Calculated properties

When Cl substituting for N (next to 4 Hf and 2 Zr) in HfZrN₂ (P1̄) (1 out of 16) is calculated with GGA-PBE (remark: doubtful), the energy of substitution is 4.33 eV. We ran MACE-MPA-0 (machine-learned potential) on Si substituting for Ga in a sheet of GaSe (+2% in-plane biaxial strain, 1 in 18 substituted) and found that its energy of substitution is 0.85 eV. We ran PET-OMAD-S (machine-learned potential) on P substituting for Ge in FeSi-type RuGe (1 out of 16) and found that its energy of substitution is -0.58 eV. When Cd substituting for Al (site 2 of 3) in NbTaAl₆ (Cmmm) (1 out of 24) is calculated with WC (remark: doubtful: it includes the strain energy of another functional's geometry), the energy of substitution is 0.99 eV.